Computed values

SOGGA run on ZrTi2Sn2S10 (space group C2/m), sheet, 2 layers finished: harmonic average of the effective mass of holes over crystal directions = 0.335 mₑ
HSE12 run on Cd3HgS4 (space group #38) finished: harmonic average of the effective mass of holes over crystal directions = 0.328 mₑ
DFT (r2SCAN) run on SrCa5SSe3Te2 (space group #8) finished: harmonic average of the effective mass of holes over crystal directions = 0.430 mₑ, mixing energy relative to Ca6SSe3Te2 and Sr6SSe3Te2 in the C2/m structure = 13.69 meV per atom
r2SCAN+D3(BJ) run on SrTl2O2 (space group R-3m) finished: harmonic average of the effective mass of holes over crystal directions = 0.688 mₑ
r2SCAN+D3(BJ) run on MgAs2O6 (space group P-31m) (remark: doubtful) finished: harmonic average of the effective mass of holes over crystal directions = 3.169 mₑ
DFT (r2SCAN) run on AgCdInS3 (space group #8) (remark: doubtful) finished: harmonic average of the effective mass of holes over crystal directions = 0.981 mₑ
vdW-DF3-opt2 run on GaB5N6 (space group #189) (remark: doubtful) finished: harmonic average of the effective mass of holes over crystal directions = 0.942 mₑ
hybrid DFT (HSE06) run on MgCN2 (space group #166) finished: harmonic average of the effective mass of holes over crystal directions = 1.116 mₑ
rVV10 run on V2O5 (space group #14), 2D form, 2L (remark: doubtful) finished: harmonic average of the effective mass of holes over crystal directions = 5.130 mₑ
DFT (PBEsol) run on SrLa2SnO6 (space group #14) (remark: doubtful) finished: harmonic average of the effective mass of holes over crystal directions = 1.756 mₑ
DFT (PBEsol) run on Mn2SnF6 (space group #162) (remark: doubtful: two programs disagree under PBEsol) finished: harmonic average of the effective mass of holes over crystal directions = 3.180 mₑ
DFT (PBEsol) run on Zr4Pd3PtSnGeSi2 (space group #8) finished: harmonic average of the effective mass of holes over crystal directions = 0.574 mₑ, mixing energy relative to Zr4Pt4SnGeSi2 and Zr4Pd4SnGeSi2 in the Pm structure = 0.505 meV per atom